Computed values

With r²SCAN, we obtain for BaGeO<sub>2</sub>S [Cmcm] a ⟨V<sub>Bader</sub>⟩(Ba) of 26.3 Å³, a ⟨V<sub>Bader</sub>⟩(Ge) of 8.3 Å³, a ⟨V<sub>Bader</sub>⟩(O) of 16.2 Å³ and a ⟨V<sub>Bader</sub>⟩(S) of 34.1 Å³.
With r²SCAN, we obtain for In<sub>3</sub>Pd<sub>2</sub>Sr<sub>4</sub> [C2/m] a ⟨V<sub>Bader</sub>⟩(Sr) of 24.9 Å³, a ⟨V<sub>Bader</sub>⟩(Pd) of 29.8 Å³ and a ⟨V<sub>Bader</sub>⟩(In) of 39.0 Å³.
With r²SCAN, we obtain for Ag<sub>4</sub>Ca<sub>2</sub>Ga<sub>3</sub>In [P-4m2] a ⟨V<sub>Bader</sub>⟩(Ca) of 15.2 Å³, a ⟨V<sub>Bader</sub>⟩(Ag) of 24.4 Å³, a ⟨V<sub>Bader</sub>⟩(In) of 23.5 Å³ and a ⟨V<sub>Bader</sub>⟩(Ga) of 20.7 Å³.
With r²SCAN, we obtain for CuIn<sub>2</sub>Nb [P4/mmm] a ⟨V<sub>Bader</sub>⟩(Nb) of 17.1 Å³, a ⟨V<sub>Bader</sub>⟩(Cu) of 15.7 Å³ and a ⟨V<sub>Bader</sub>⟩(In) of 19.6 Å³.
Calculations on FeAu8 [I4/mmm] with r²SCAN yield a ⟨V<sub>Bader</sub>⟩(Fe) of 11.2 Å³ and a ⟨V<sub>Bader</sub>⟩(Au) of 17.9 Å³.
With r2SCAN+rVV10, we obtain for Tl2PbHfTe4 [C2/c] a ⟨V<sub>Bader</sub>⟩(Tl) of 31.7 Å³, a ⟨V<sub>Bader</sub>⟩(Pb) of 27.1 Å³, a ⟨V<sub>Bader</sub>⟩(Hf) of 15.5 Å³ and a ⟨V<sub>Bader</sub>⟩(Te) of 39.9 Å³.
Calculations on CaRh<sub>5</sub>Ti<sub>4</sub> [P4/mmm] with r²SCAN yield a ⟨V<sub>Bader</sub>⟩(Ca) of 13.5 Å³, a ⟨V<sub>Bader</sub>⟩(Ti) of 9.4 Å³ and a ⟨V<sub>Bader</sub>⟩(Rh) of 21.5 Å³.
Calculations on AuIr<sub>3</sub>Si<sub>4</sub>Y<sub>2</sub> [P-4m2] with r²SCAN yield a ⟨V<sub>Bader</sub>⟩(Y) of 14.6 Å³, a ⟨V<sub>Bader</sub>⟩(Ir) of 24.7 Å³, a ⟨V<sub>Bader</sub>⟩(Au) of 21.1 Å³ and a ⟨V<sub>Bader</sub>⟩(Si) of 11.5 Å³.
With r²SCAN, we obtain for Cu<sub>3</sub>Sb<sub>2</sub>Sr [C2/m] a ⟨V<sub>Bader</sub>⟩(Sr) of 20.3 Å³, a ⟨V<sub>Bader</sub>⟩(Cu) of 14.5 Å³ and a ⟨V<sub>Bader</sub>⟩(Sb) of 31.5 Å³.
Calculations on O<sub>6</sub>SrTaTe [P-31c] with r²SCAN yield a ⟨V<sub>Bader</sub>⟩(Sr) of 18.2 Å³, a ⟨V<sub>Bader</sub>⟩(Ta) of 9.4 Å³, a ⟨V<sub>Bader</sub>⟩(Te) of 10.9 Å³ and a ⟨V<sub>Bader</sub>⟩(O) of 15.9 Å³.
Calculations on triclinic BO<sub>3</sub>Sm with r²SCAN yield a ⟨V<sub>Bader</sub>⟩(Sm) of 14.8 Å³, a ⟨V<sub>Bader</sub>⟩(B) of 1.5 Å³ and a ⟨V<sub>Bader</sub>⟩(O) of 14.1 Å³.
Calculations on Cl<sub>2</sub>H<sub>6</sub>MnN<sub>2</sub> [C2/m] with r2SCAN+U+rVV10 yield a ⟨V<sub>Bader</sub>⟩(Mn) of 11.2 Å³, a ⟨V<sub>Bader</sub>⟩(N) of 15.6 Å³, a ⟨V<sub>Bader</sub>⟩(H) of 3.6 Å³ and a ⟨V<sub>Bader</sub>⟩(Cl) of 30.0 Å³.